bare Mo(110) versus amorphous SiO2 with 4.1 OH per nm², initial uptake of bis(ethylbenzene)molybdenum after the inhibitor aniline (100 Pa; a layer with a one-molecule gap in each cell wherever it stays), precursor at 10 Pa by transition-state theory on r2SCAN+rVV10 (no better than guessing on published processes) (remark: this method missed its lab check on sticking probabilities; first steps on ideal surfaces, not a film's selectivity; one patch of a glass that a learned potential made; the limits are for a further step that takes 1 s or no time; the slab has a lower form; this approach missed its lab check on selectivity; uptake on Mo(110) may be too high; uptake on SiO2 is rough) => lower bound on log10 of the ratio of uptake rates, Mo(110) to SiO2, at 150 °C 5.9, lower bound on log10 of the ratio of uptake rates, Mo(110) to SiO2, at 250 °C 5.9, lower bound on log10 of the ratio of uptake rates, Mo(110) to SiO2, at 350 °C 5.9, upper bound for the uptake rate on Mo(110) relative to that on SiO2, as log10, at 150 °C 7.4, upper bound for the uptake rate on Mo(110) relative to that on SiO2, as log10, at 250 °C 9.7, upper bound for the uptake rate on Mo(110) relative to that on SiO2, as log10, at 350 °C 11.3